slab model of the monoclinic HfO₂ (110) surface (P21/c, free-standing, 8 cation layers), 1 NH₃ adsorbed on each surface per 38 Å² cell; r2SCAN on r2SCAN+rVV10 geometries (remark: not checked against measurements); E_surf (mean of both faces, relative to the crystal and free NH3 at 0 K): 1.03 J/m^2; excess energy over the bulk monoclinic (P21/c) polymorph and free NH₃ molecules at 0 K: 303.1 meV per cation; adsorption energy per NH₃ relative to the bare film (negative if favorable): -1.505 eV
free-standing (100) slab of polar orthorhombic (Pca21) Hf₀.₅Zr₀.₅O₂ with 6 cation layers, polar c axis, layer-by-layer Hf/Zr ordering, 2 adsorbed NH₃ per face per 26 Å² surface unit cell; HSE06 on r2SCAN+rVV10 geometries (remark: not checked against measurements); E_surf (mean of both faces, relative to the crystal and free NH3 at 0 K): 0.62 J/m^2; excess energy over the bulk monoclinic (P21/c) polymorph and free NH₃ molecules at 0 K: 231.8 meV per cation; total energy of the corresponding bulk phase relative to the bulk m-phase (P21/c): 66.5 meV per cation; adsorption energy per NH₃ relative to the bare film (negative if favorable): -0.657 eV
slab model of the monoclinic ZrO₂ (100) surface (P21/c, free-standing, 6 cation layers), 2 H₂O adsorbed on each surface per 28 Å² cell; r2SCAN on r2SCAN+rVV10 geometries (remark: the same calculation in r2SCAN+rVV10 missed its lab check); E_surf (mean of both faces, relative to the crystal and free H2O at 0 K): -0.13 J/m^2; adsorption energy per H₂O relative to the bare film (negative if favorable): -1.606 eV